Calculated properties

The C–vacancy complex (Cᵢ–V_Al) in Al₃Sc (space group Pm3̄m) was studied in DFT-r2SCAN (remark: not checked against measurements), where its formation energy relative to that of C's most stable site (extreme Al-rich limit, where a native defect costs no energy) equals 1.55 eV, its formation energy relative to that of C's most stable site (extreme Sc-rich limit, where a native defect costs no energy) equals 0.69 eV and its formation energy relative to that of C's most stable site (chemical potentials midway between their two extremes) equals 1.12 eV. Within transition-state theory with Eckart tunneling on ωB97M-V//ωB97X-D3(BJ), the gas-phase reaction RuCp2 + Si(NH2)4 → Ru(NH2)Cp + Si(NH2)3(cyclo[CHCHCHCHCH]) (second reactant: a molecular model of an amino group; surface modeled: silicon nitride) (remark: not checked against measurements; in ωB97M-V at 300 °C it's limited by the products' separation, so only an upper bound; a second search found a slower path, over a saddle) is found to have a log10 of the reaction probability per collision (200 °C, high-pressure limit) of -34.6, a log10 of the reaction probability per collision (300 °C, high-pressure limit) of -28.1 and a log10 of the reaction probability per collision (400 °C, high-pressure limit) of -24.4. Within r2SCAN+rVV10//rev-vdW-DF2, MoI₄* on Si-terminated Mo₃Si(110) precovered with 17.7 Si*/nm² (A = 1.35 nm²) (remark: the same calculation in rev-vdW-DF2 missed its lab check on clean surfaces; the surface itself rearranges; the search may have missed a lower arrangement of the layer) is found to have an adsorption energy (negative if bound) of -3.16 eV. Within DFT-r2SCAN, an In atom (with a share of the trapped electrons; neighbours O at 2.13, 2.17, 2.22, 2.32 and 2.41 Å; nearest metal In at 2.89 Å; 2.69 Å from the defect) at interstitial H (charge -1; as a hydroxyl; nearest metals In at 2.6 Å, In at 2.7 Å, In at 2.7 Å, In at 2.7 Å and In at 2.7 Å) in a-InGaZnO (In:Ga:Zn = 4:1:1) (remark: such values missed their lab check, which had only other elements; a learned potential made the glass; the structure isn't a minimum in HSE06; it may ionize in a larger cell; metals trap two of the electrons, and in HSE06 such forms are almost never as stable as charge +1) is found to have a quadrupole coupling C_Q of ¹¹⁵In of -145 MHz and a field-gradient asymmetry η of 0.70. Pd₂Al₃ (space group P3̄m1) (D5_13, tensile loading in the [101̄0] direction under uniaxial stress) was studied in DFT-r2SCAN (remark: not checked against measurements), where its engineering tensile strain at the peak stress equals 20 %. Within harmonic transition-state theory on rev-vdW-DF2, the Al(C₂H₅)₃Br* → Al(C₂H₅)₃* + Br* step on Al-terminated D0₂₃-ZrAl₃(110) (remark: this method missed its lab check on barriers) is found to have a log10 of the forward rate constant in s⁻¹ (200 °C) of 8.6, a log10 of the forward rate constant in s⁻¹ (300 °C) of 9.5, a log10 of the forward rate constant in s⁻¹ (400 °C) of 10.0 and a log10 of the backward rate constant in s⁻¹ (300 °C, per site at unit coverages) of 5.3. chlorine interstitial (Cl_i) in a-In-Ga-Zn-O with In:Ga:Zn = 1:4:1 (averaged over sites) was studied in HSE06 (relaxed in HSE06) + transition-state theory with r2SCAN prefactors (remark: a learned potential made the glass; not checked against measurements; a lower hop is often missed; one hop doesn't show how mobile it is), where its log10 of the lowest-barrier hop's rate per second (charge -1, Cl moves to another place, at 100 °C) equals -6.0, its log10 of the lowest-barrier hop's rate per second (charge -1, Cl moves to another place, at 250 °C) equals -0.5 and its log10 of the lowest-barrier hop's rate per second (charge -1, Cl moves to another place, at 400 °C) equals 2.6. the tetragonal SrTiO₃(001) surface with TiO₂ termination, bare to begin with, plus 0.8 adsorbed HF per nm² (cell area 1.21 nm²) was studied in r2SCAN+rVV10, where its highest occupied level of the slab's upper half (relative to vacuum) equals -6.16 eV and its lowest unoccupied level of the slab's upper half (relative to vacuum) equals -4.19 eV. A missing Zn atom in ZnTe (ground-state configuration in each charge state) was studied in DFT-HSE06 (remark: the spin is unsure; not checked against measurements), where its transition level above the valence band top at a hydrostatic volume change of -1.5% (0/-1) equals 0.301 eV, its transition level above the valence band top at a hydrostatic volume change of +1.5% (0/-1) equals 0.453 eV, its transition level above the valence band top at -2% biaxial strain in the (001) plane in the most favourable orientation (0/-1) equals 0.301 eV, its transition level above the valence band top at -1% strain under uniaxial stress along [110] in the most favourable orientation (0/-1) equals 0.335 eV and its transition level above the valence band top at +1% strain under uniaxial stress along [110] in the most favourable orientation (0/-1) equals 0.378 eV. Within DFT-r2SCAN, an O atom (bonded to 3 In and 1 Ga; 3.54 Å from the defect) at an O vacancy (charge +2; the missing O was bonded to 1 In and 2 Ga; nearest metals Ga at 1.8 Å, Ga at 2.3 Å, In at 2.5 Å, In at 3.1 Å and In at 3.4 Å) in amorphous In-Ga oxide (In:Ga = 1:1) (remark: not checked against measurements; a learned potential made the glass; without the cell's charged background, about 0.2 eV higher per unit of positive charge; with the core hole its sign may differ) is found to have an initial-state O 1s binding-energy shift (relative to its element's mean in the defect-free film) of -0.23 eV and an initial-state O 1s binding-energy shift (relative to the same atom without the defect) of -0.06 eV. The Sr–Li complex (Sr_Hf–Liᵢ) in m-HfO₂ (total magnetization (μB): 1 for q = 0, 0 for q = -1, metastable minimum for q = -1) was studied in DD-r2SCAN (remark: one charge is never the lowest (negative U); the host also self-traps holes; from an extrapolated curve; such barriers missed their lab check, and real ones can be far lower), where its classical capture barrier from the configuration-coordinate curves (hole capture at charge -1) equals 0.00 eV and its Marcus capture barrier (hole capture at charge -1) equals 0.00 eV. Within DFT-HSE06, H_O in a-InAlO (In:Al = 2:1) (averaged over sites) (remark: a learned potential made the glass; not checked against measurements; in r2SCAN it would probably ionise first at some sites) is found to have a lowest single-hop barrier (charge +1, H moves among the metals) of 1.21 eV.